DFT results

(2×1)-reconstructed Si₀.₅Ge₀.₅(100) with each dimer atom capped by a single Cl, C atom (in C4H10Ga; bonded to 3 H and C; one of 2 alike) of reacted GaEt3 (split into C4H10ClGa (with Cl from the slab, on Cl) and C2H5 (on Ge)), coverage 0.82 per nm² by r2SCAN+rVV10 (remark: one random arrangement of the alloy; other products may be lower) → bond length C-H 1.09 Å, bond length C-C 1.53 Å, height above the adsorbate-free surface's top heavy atom 2.8 Å
(101)-oriented α-cristobalite SiO₂ with surface concentrations of 2.4 × 10¹⁴ OSi(CH3)3/cm² and 2.4 × 10¹⁴ OH/cm², C atom (in a molecule with no bond to the surface; bonded to 2 H and 2 C) of intact adsorbed EtCOOH, coverage 0.61 per nm² by r2SCAN+rVV10 (remark: one of several forms of this termination; at best metastable, as a reacted form is lower) → bond length C-H 1.09 Å, shortest bond length C-C 1.50 Å, longest bond length C-C 1.52 Å, height above the adsorbate-free surface's top heavy atom 0.7 Å
clean Ir(111), C atom (in C10H9Co2O4; bonded to 3 H and C; one of 3 alike) of reacted dicobalt hexacarbonyl tert-butylacetylene (split into C10H9Co2O4 (on Ir), 2 × CO (on Ir) and H (on Ir)), coverage 0.63 per nm² by r2SCAN+rVV10 (remark: other products may be lower) → bond length C-H 1.09 Å, bond length C-C 1.54 Å, height above the adsorbate-free surface's top heavy atom 4.0 Å
clean (1̄11) face of HfO₂ in the monoclinic phase, C atom (bonded to 3 H and Si; one of 3 alike) of intact adsorbed SiHMe3, coverage 0.76 per nm² by r2SCAN+rVV10 → bond length C-H 1.09 Å, bond length C-Si 1.86 Å, height above the adsorbate-free surface's top heavy atom 2.9 Å
clean Rh(111), C atom (in a molecule with no bond to the surface; bonded to H, N and 2 C; one of 2 alike) of intact adsorbed SiH3(NiPr2), coverage 1.01 per nm² by r2SCAN+rVV10 (remark: at best metastable, as a reacted form is lower) → bond length C-H 1.11 Å, bond length C-N 1.47 Å, bond length C-C 1.52 Å, height above the adsorbate-free surface's top heavy atom 3.3 Å
bare a-Al₂O₃ surface, C atom (bonded to 2 H, C and S) of intact adsorbed EtSH, coverage 0.90 per nm² by r2SCAN+rVV10 (remark: one small patch, and a learned potential made the glass; at best metastable, as a reacted form is lower) → bond length C-H 1.09 Å, bond length C-C 1.51 Å, bond length C-S 1.84 Å, height above the adsorbate-free surface's top heavy atom 2.2 Å
bare (100) face of TiN, C atom (bonded to 3 H and Si) of intact adsorbed SiMeCl3, coverage 0.86 per nm² by r2SCAN+rVV10 (remark: at best metastable, as a reacted form is lower) → bond length C-H 1.09 Å, bond length C-Si 1.88 Å, height above the adsorbate-free surface's top heavy atom 2.9 Å